First-principles data

formula & system & method & remark & result \\
\hline
crystalline silicon (Fd-3m) doped to 1.5×10²¹ cm⁻³ with substitutional bismuth (3.12 atomic percent) & neutral dopants arranged periodically, fixed undoped r2SCAN cell, without spin-orbit interaction & TASK on r2SCAN geometries & not checked against measurements & electron–dopant scattering potential (rms matrix element × cell volume) for states 1.15 Å⁻¹ apart and 0.13 eV from the band edge 71 eV Å³ \\
c-Ge (Fd-3m) at a substitutional Sn doping level of 2.0×10²⁰ cm⁻³ (atomic fraction 0.463%) & neutral dopants in a periodic supercell, undoped r2SCAN lattice parameters, without SOC, CBM taken at L & LAK on r2SCAN geometries & not checked against measurements & electron–dopant scattering potential (rms matrix element × cell volume) for states 1.11 Å⁻¹ apart and 0.03 eV from the band edge 35 eV Å³ \\